DFT results

crystal, symmetry, theory, ω_p (maximum over directions) [eV], largest minus smallest principal plasma frequency [eV]
NdAgSb2, P4/nmm, r2SCAN+rVV10, 5.51, 3.78
h-ZrRuP, -, r2SCAN+rVV10, 4.24, 2.23